LaCu2Ge2 (I4/mmm, #139)
functional: DFT (LDA)
N(E) within ~0.4 eV of E_F: 0.254 states/eV per atom

Nb4VSe8 (P63/mmc, #194)
functional: DFT (r2SCAN)
N(E) within ~0.4 eV of E_F: 0.339 states/eV per atom
near-E_F spin polarization: 15.75 %
maximum local spin moment: 1.770 Bohr magnetons

LiPdGaCl6 (P-31c, #163), substitutional Ge on the Ga site, site fraction 1/4
functional: vdW-DF
N(E) within ~0.4 eV of E_F: 0.467 states/eV per atom

CsOs2O6 (I41/amd), neutral O vacancy, 36-atom cell
functional: DFT (PBE)
remark: doubtful: the average over energy may be far from the value at the Fermi level itself, and can even change the other way
N(E) within ~0.4 eV of E_F: 0.543 states/eV per atom

Ti6CN5 (P-1, #2), substitutional Se on the N site (site 1 of 3), site fraction 1/10
functional: DFT (r2SCAN)
N(E) within ~0.4 eV of E_F: 0.402 states/eV per atom

rutile-type IrO2
functional: DFT (PBE)
N(E) within ~0.4 eV of E_F: 0.484 states/eV per atom

Nb4RuAlC2 (P-3m1, #164), substitutional B on the C site (site 1 of 3), 25% B-doped
functional: rSCAN
remark: doubtful: the average over energy may be far from the value at the Fermi level itself, and can even change the other way
N(E) within ~0.4 eV of E_F: 0.467 states/eV per atom

Ti2C (Fd-3m, #227), neutral Ti monovacancy, calculated in a cell of 24 atoms
functional: DFT (PBE)
N(E) within ~0.4 eV of E_F: 0.722 states/eV per atom

PdSe2 (Pa-3), neutral Pd vacancy, 24-atom cell
functional: DFT (PBEsol)
N(E) within ~0.4 eV of E_F: 0.562 states/eV per atom

Hf3SnSe3S5 (Cm, #8)
functional: PBE+D3(BJ)
N(E) within ~0.4 eV of E_F: 0.137 states/eV per atom
excess enthalpy over a mechanical mixture of Cm Sn4Se3S5 and Cm Hf4Se3S5: 50.51 meV per atom

Ti4GeSi7 (C2, #5)
functional: DFT (PBE)
N(E) within ~0.4 eV of E_F: 0.355 states/eV per atom

HfTi2VO8 (Cmm2), Cr substituting for Ti (site 2 of 2), 1 in 4
functional: DFT (PBEsol)
N(E) within ~0.4 eV of E_F: 0.253 states/eV per atom
near-E_F spin polarization: 57.09 %
net spin magnetic moment per cell: 4 Bohr magnetons
maximum local spin moment: 2.193 Bohr magnetons